1. Li2SiO3 (Cmc21): r2SCAN+rVV10 (remark: without LO-TO splitting) maximum zone-center phonon frequency (no LO-TO splitting) 1039 cm^-1
2. In2GaAlP4 (Pc, monoclinic): DD-RSH-CAM with spin-orbit coupling calculated energy gap 2.36 eV [lab value: Al0.25Ga0.25In0.5P (alloy, F-43m): band gap 2.25 eV (disordered alloy, at direct-indirect crossover composition)]